DFT results

Ba₂Ag₂O₅ in P4₂/m was studied in DFT-r2SCAN, where its ρ equals 6.15 g/cm³, its energy relative to competing phases equals 78 meV/atom, its E_coh per atom equals 4.08 eV per atom and its DOS(EF) equals 0.27 per eV per atom.
Ni₆OF₁₀ in P1̄ was studied in r2SCAN+U, where its ρ equals 4.92 g/cm³ and its energy relative to competing phases equals 50 meV/atom.
Within DFT-r2SCAN, Cu₃PSe₂S₂ in Fmm2 is found to have a ρ of 4.92 g/cm³, an energy relative to competing phases of 17 meV/atom and an E_coh per atom of 3.53 eV per atom.
Within DFT-r2SCAN, BaReO₃ in Pm3̄m is found to have a ρ of 9.35 g/cm³, an energy relative to competing phases of 51 meV/atom and an E_coh per atom of 5.93 eV per atom.
Li₂MgSiTe₄ in Pc was studied in DFT-r2SCAN, where its ρ equals 3.87 g/cm³, its energy relative to competing phases equals 1 meV/atom and its E_coh per atom equals 3.08 eV per atom.
Within DFT-r2SCAN, TmZrGa₄ in C2/m is found to have a ρ of 8.17 g/cm³, an energy relative to competing phases of 18 meV/atom and a DOS(EF) of 0.37 per eV per atom.
Hf(BH4)2F2 in Fmm2 was studied in r2SCAN+rVV10, where its ρ equals 3.42 g/cm³ and its E_coh per atom equals 3.98 eV per atom.
CsLiNi₁₂Sb₂O₁₈ in P1̄ was studied in r2SCAN+U, where its ρ equals 5.79 g/cm³ and its energy relative to competing phases equals 29 meV/atom.
Within r2SCAN+rVV10, Y₃AsTe₃ in I4₁32 is found to have a ρ of 5.52 g/cm³, an energy relative to competing phases of 17 meV/atom and an E_coh per atom of 5.08 eV per atom.
LaPd2Sn in P2/m was studied in DFT-r2SCAN, where its ρ equals 8.73 g/cm³, its E_coh per atom equals 4.71 eV per atom and its DOS(EF) equals 0.548 per eV per atom.
Sc5Ti4N7 in C2/m was studied in DFT-r2SCAN, where its ρ equals 4.47 g/cm³, its energy relative to competing phases equals 42 meV/atom, its E_coh per atom equals 6.39 eV per atom and its DOS(EF) equals 0.36 per eV per atom.
Within DFT-r2SCAN, YTaSb2O7 in C2221 is found to have a ρ of 6.76 g/cm³, an energy relative to competing phases of 133 meV/atom and an E_coh per atom of 5.82 eV per atom.
Within r2SCAN+rVV10, Cu₂Al₂Te₃Se in Pmn2₁ is found to have a ρ of 5.23 g/cm³, an energy relative to competing phases of 27 meV/atom and an E_coh per atom of 3.70 eV per atom.
In3Al3SiS8 in P222 was studied in DFT-PBEsol, where its ρ equals 3.40 g/cm³ and its energy relative to competing phases equals 49 meV/atom.
Within r2SCAN+rVV10, 2H-MoS2 in P63/mmc is found to have a ρ of 4.90 g/cm³, an energy relative to competing phases of -257 meV/atom and an E_coh per atom of 5.02 eV per atom. Experimentally, it has a density of 4900 kg/m³ (hexagonal, natural molybdenite) and a cohesive energy of 5.13 eV per atom (heats of formation).
MgV₂Si₂₁O₄₈ in C2 was studied in r2SCAN+rVV10, where its ρ equals 2.71 g/cm³, its energy relative to competing phases equals 36 meV/atom and its E_coh per atom equals 6.44 eV per atom.